Computed values

crystal, system, method, remark, result
amorphous InGaZnO4 of low density (4.75 g/cm³), "In atom (bonded to 6 O; 3.88 Å from the defect) at an O vacancy (charge +2; the missing O was bonded to 3 In; nearest metals In at 2.2 Å, In at 2.3 Å, In at 2.6 Å, Ga at 3.3 Å and Zn at 3.7 Å)", r²SCAN, "not checked against measurements; a learned potential made the glass; includes a lasting rearrangement of the glass; without the cell's charged background, about 0.2 eV higher per unit of positive charge; with the core hole its sign may differ", initial-state In 1s binding energy relative to the average for indium in the defect-free film -0.26 eV; change in the atom's initial-state In 1s binding energy on introducing the defect 0.02 eV
reaction Ru(CH2)Cp(CO)2* → RuCp(CO)2* + CH2* on Ru(0001), -, harmonic transition-state theory on r2SCAN+rVV10//rev-vdW-DF2, the same calculation in rev-vdW-DF2 missed its lab check on barriers, "log10 of the rate constant of the forward reaction in s⁻¹ at 200 °C 12.6; log10 of the rate constant of the forward reaction in s⁻¹ at 300 °C 12.6; log10 of the rate constant of the forward reaction in s⁻¹ at 400 °C 12.7; log10 of the reverse rate coefficient in s⁻¹ per surface site at 300 °C, for unit coverages of the reacting species 4.6"
CH3CH(CH3)NC(CH3)NC(CH3)CH3 adsorbed on the Al/Ni termination of NiAl(110), -, optB88-vdW//rev-vdW-DF2, the same calculation in rev-vdW-DF2 missed its lab check, "binding energy to the surface (negative if bound) -1.74 eV; formation energy relative to CH4(g), NH3(g) and H2(g) 6.04 eV"
amorphous TiO2 with 4.1×10¹⁴ OH/cm², "reaction Mo(NtBu)2(NMe2)2 → Mo(NtBu)2(NMe2)* + NMe2* (Mo(NtBu)2(NMe2)2 = bis(tert-butylimido)bis(dimethylamido)molybdenum), 1.46 nm² cell", HSE06-D3(BJ)//r2SCAN+rVV10, not checked against measurements; one patch of a glass that a learned potential made, "reaction energy before product desorption, relative to the separated reactants -1.74 eV"